DFT results

RPBE run on single Ti adatom on 1.5% biaxially tensile-strained Cu(110) (remark: not checked against measurements; the adatom is metastable, as it's lower once it enters or rearranges the surface) finished: hopping diffusion barrier in the easiest direction = 0.174 eV, hopping diffusion barrier in the second easiest direction = 1.429 eV, barrier for exchange with a surface atom = 0.190 eV
ωB97M-V//ωB97X-D3(BJ) run on gas-phase dissociation SbMe2(NEt2)⁺ → SbMe2⁺ + NEt2 (remark: not checked against measurements) finished: dissociation energy at 0 K = 2.55 eV
BEEF-vdW on rescaled rev-vdW-DF2 geometries run on Si-terminated hexagonal MoSi2(10-11) surface with one Si atom 2.7 Å below it replaced by Sn (remark: the same calculation in rev-vdW-DF2 missed its lab check on pure metals) finished: substitution energy (Sn taken from solid α-Sn, Si returned to solid Si) = 2.02 eV, segregation energy (from the like site 4.5 Å deep, negative if this site is favored) = -0.18 eV
r2SCAN+rVV10 run on rutile TiO2 codoped with 2 Ga_Ti and 1 W_Ti per 16 f.u., lowest-total-energy arrangement found, relaxed lattice and positions, Fmm2 (remark: not checked against measurements) finished: largest displacement of O from its ideal site = 0.07 Å
DD-PBE0 on HSE06 geometries run on ferroelectric orthorhombic hafnium dioxide, Sr–Y defect pair (Sr_Hf–Y_Hf), charge 0, spin 1/2, about C1 symmetry, nucleus: O with 2 Hf at 2.06 Å, 1 Y at 2.25 Å and 1 Sr at 2.86 Å, 2.61 Å from the atom with the most spin (remark: a lower, rearranged state exists; the electron may be partly the host's own) finished: isotropic ¹⁷O hyperfine coupling a = -11.6 MHz, axial ¹⁷O hyperfine coupling b (A∥ = a + 2b) = -10.3 MHz, quadrupole coupling eQVzz/h of ¹⁷O = 0.98 MHz, net spin on the atom (in its Voronoi cell) = 0.059 electrons
r2SCAN on HSE06 geometries run on α-gallium(III) nitride, Mn–N defect pair (Mn_Ga–N_i), charge 0, spin 5/2, about C1 symmetry, nucleus: N with 1 N at 1.30 Å, 2 Ga at 1.96 to 1.98 Å and 1 Mn at 2.01 Å, part of the defect, 2.01 Å from the atom with the most spin (remark: a state with opposed spins is lower; not HSE06's ground state) finished: quadrupole coupling eQVzz/h of ¹⁴N = -1.96 MHz, net spin on the atom (in its Voronoi cell) = 0.152 electrons
r2SCAN+rVV10 run on a shorted capacitor of polar (Pca21) Hf0.5Zr0.5O2 (001) between O-ended RuO2(100) electrodes, 8 cation planes thick, ordered alloy, rutile RuO2 strained to fit the film, abrupt single-domain model, polarization counted from cubic fluorite, with 1/2 O removed for each outermost cation at its top interface, polarized away from the top interface, at the interface that the polarization points away from (remark: not checked against measurements; the film reconstructed here) finished: areal density of contacts from the film's Hf to the electrode's Ru = 7.6 per nm², shortest length of contacts from the film's Hf to the electrode's Ru = 3.02 Å, mean length of contacts from the film's Hf to the electrode's Ru = 3.34 Å
r²SCAN run on a Ga vacancy near the interface of Al2O3 on Ga-terminated GaAs(001), 9.0 Å into the GaAs from interface 2, the lower cation-terminated (001) face of GaAs against Al2O3, at a site bonded to 4 As (remark: one site in one model; the same calculation in HSE06 missed its lab check) finished: effective correlation energy U (charge -2) = 0.36 eV
ωB97X-D3(BJ) run on the reactant complex of the gas-phase ligand exchange Ir(acac)(cod) + BCl3 → Ir(cod)Cl + BCl2OC(CH3)(CHC(CH3)(O)), singlet; acac: acetylacetonate, cod: 1,5-cyclooctadiene finished: Ir-O distance (bond that the reaction breaks) = 2.14 Å, Ir-O Mayer bond order (bond that the reaction breaks) = 0.61, B-Cl distance (bond that the reaction breaks) = 1.87 Å, B-Cl Mayer bond order (bond that the reaction breaks) = 0.99, Ir-Cl distance (bond that the reaction forms) = 2.65 Å, Ir-Cl Mayer bond order (bond that the reaction forms) = 0.27
HSE06 on r2SCAN geometries run on amorphous 4:2:3 indium-gallium-zinc oxide, O atom (bonded to 1 In, 1 Ga and 1 Zn; 3.85 Å from the defect) at an O vacancy holding one H (charge -1; as H on metal; the missing O was bonded to 1 In, 1 Ga and 2 Zn; nearest metals Ga at 1.7 Å, Zn at 1.9 Å, Zn at 1.9 Å, In at 2.6 Å and Ga at 3.2 Å) (remark: such values missed their lab check; a learned potential made the glass; metals trap two of the electrons, and in HSE06 such forms are almost never as stable as charge +1) finished: quadrupole coupling C_Q of ¹⁷O = 4.36 MHz
PBEsol on r2SCAN+rVV10 geometries run on m-Hf0.5Zr0.5O2 (001) slab in vacuum (P21/c, 6 cation layers), Hf/Zr planar ordering, 2×1 surface supercell, bare, 2 Sm_Hf and 1 V_O per 53 Å² cell, dopants in the outermost cation layer at the face that was at the lower vacuum level before doping (remark: not checked against measurements) finished: solution energy (taking up bixbyite Sm2O3 and giving off monoclinic HfO2) = -0.369 eV per Sm, change on doping in the vacuum-level step (face with the higher vacuum level before doping minus face with the lower vacuum level before doping) = 1.39 eV
r²SCAN run on a-InZnO (In:Zn = 5:1), Zn atom (bonded to 4 O; 3.82 Å from the defect) at interstitial H (charge -1; as H on metal; nearest metals Zn at 1.7 Å, In at 1.9 Å, In at 2.3 Å, In at 3.1 Å and In at 3.4 Å) (remark: not checked against measurements; a learned potential made the glass; usually not the lowest form at this charge; without the cell's charged background, about 0.2 eV higher per unit of positive charge; with the core hole its sign may differ) finished: initial-state Zn 1s binding-energy shift (relative to its element's mean in the defect-free film) = -0.35 eV, initial-state Zn 1s binding-energy shift (relative to the same atom without the defect) = 0.09 eV
HSE06 on r2SCAN geometries run on amorphous Ga-Zn oxide (Ga:Zn = 5:1), O atom (bonded to 3 Ga; 2.49 Å from the defect) at interstitial H (charge -1; as a hydroxyl; nearest metals Zn at 2.5 Å, Ga at 2.5 Å, Ga at 2.5 Å, Ga at 2.6 Å and Ga at 2.8 Å) (remark: such values missed their lab check; a learned potential made the glass; metals trap two of the electrons; includes a lasting rearrangement of the glass) finished: quadrupole coupling C_Q of ¹⁷O = 3.89 MHz
HISS run on rutile GeO2 [P42/mnm], Ru on Ge's site, net spin 2 μB at charge 0 and 1 μB at charge -1 finished: mass-weighted displacement ΔQ between the charge states (0/-1) = 0.82 amu^½ Å, largest displacement of an atom between the charge states (0/-1) = 0.05 Å
r²SCAN run on a-GaZnO (Ga:Zn = 1:1), Ga atom (bonded to 4 O; to 5 O without the defect; 2.02 Å from the defect) at an O vacancy (charge +2; the missing O was bonded to 2 Ga and 2 Zn; nearest metals Ga at 1.8 Å, Ga at 2.0 Å, Zn at 2.1 Å, Zn at 2.6 Å and Zn at 3.4 Å) (remark: such values missed their lab check; a learned potential made the glass) finished: quadrupole coupling C_Q of ⁷¹Ga = -13.1 MHz, field-gradient asymmetry η = 0.26
r2SCAN on HSE06 geometries run on h-boron nitride [P63/mmc, #194], Be–C defect pair (Be_B–C_B), at the measured lattice, charge -1, spin 1/2, about Cs symmetry, nucleus: B with 3 N at 1.44 to 1.45 Å, 2.47 Å from the atom with the most spin (remark: in a test radical the isotropic part was over 25% off the all-electron value) finished: isotropic ¹¹B hyperfine coupling a = 5.76 MHz, axial ¹¹B hyperfine coupling b (A∥ = a + 2b) = 2.48 MHz
HSE06+D3(BJ)//r2SCAN+rVV10 run on a 2-atom Mn cluster on bare wurtzite ZnO(10-10), lowest form found, unreacted with the surface (remark: the same calculation in r2SCAN+rVV10 missed its lab check; the intact adatom is only metastable; the program warned about an electronic state) finished: binding energy per atom against isolated adatoms (positive if bound) = 0.16 eV, energy to detach one atom as an isolated adatom = 0.32 eV
r2SCAN + T-matrix and Boltzmann transport run on AlSb [F-43m], interstitial Si, charge +2, no free-carrier scattering, 1e20 defects/cm³ (remark: this method missed its lab check on dopants that give free carriers; the defect's scattering is probably a little low) finished: lattice thermal conductivity at 200 K = 36.6 W/(m K), lattice thermal conductivity at 400 K = 20.7 W/(m K), lattice thermal conductivity at 600 K = 14.8 W/(m K)
PBEsol + Kubo-Greenwood run on iridium [Fm-3m, #225], randomly placed Mg atoms on Ir sites, 2.9 defects per 100 lattice sites, static lattice, directionally averaged (remark: spin-orbit coupling, which is left out, would probably raise it) finished: residual resistivity = 11.2 μΩ cm, residual resistivity per defect concentration = 3.9 μΩ cm per % of sites
a collision-limit estimate on r2SCAN-D4//PBE0-D3(BJ) run on gas-phase reaction Ti(nPr)(OMe)3 → Ti(OMe)3 + nPr (remark: not checked against measurements) finished: log10 of an upper bound on the high-pressure rate constant in s⁻¹ (200 °C) = -4.2, log10 of an upper bound on the high-pressure rate constant in s⁻¹ (300 °C) = 0.1, log10 of an upper bound on the high-pressure rate constant in s⁻¹ (400 °C) = 3.2
HSE06 ΔSCF on r2SCAN+rVV10 geometries run on AlN(0001), with three F for every four top Al atoms, surface F atom (bonded to Al; 0.1 Å below the adsorbate-free surface's top heavy atom; one of 4 alike) beside intact adsorbed PH3, coverage 1.00 per nm² (remark: its lab check passed, but had no case like this; the slab has an unscreened polarization field; the slab's own field lowers the top's lines by roughly 0.55 eV against the substrate's; a bond of the surface opens) finished: core-level F 1s binding energy (from the vacuum level of the adsorbate-free surface, calibrated to one measured line) = 690.48 eV
RPBE//r2SCAN+rVV10 run on Ge(111) whose outermost Ge atoms each hold one H, reaction Ge-H* + AlMe3 → Ge-AlMe2* + CH4 (ligand exchange on a hydrogen-ended surface), 1.25 nm² simulation cell (remark: not checked against measurements) finished: activation barrier (from the adsorbed state) = 0.97 eV, transition-state energy (relative to the separated reactants) = 1.09 eV, reverse barrier (from the adsorbed products) = 1.54 eV, overall barrier (largest rise from any state to a later one, desorption included) = 1.09 eV
PBEsol molecular dynamics run on Mo(110), with half a layer of O in threefold hollows (2×1), one impact of a neutral 25 eV Xe atom, incident along the normal, on a line that passes 0.97 Å from Mo 0.1 Å below the top and 1.70 Å from Mo at the top, slab at 0 K (remark: not checked against measurements; one trajectory, not a mean) finished: number of the slab's bonds left broken (between the atoms that remain, after relaxing) = 1, number of new bonds in the slab (between the atoms that remain, after relaxing) = 1
HISS run on In-site Ti near the a-HfO2/a-In3GaZn2O8 interface, 0.9 Å deep in the a-In3GaZn2O8 layer measured from interface 2, bonded to 6 O (remark: one site in one model; one charge is only metastable; the glass itself may hold the carrier) finished: transition level above valence band of amorphous In3GaZn2O8 (+1/0) = 3.31 eV